Crystal & Space group & Functional & V/N [A^3/atom] \\
\hline
MgSnZn2O4 & Pm & MACE-MPA-0 (machine-learned potential) & 14.1 \\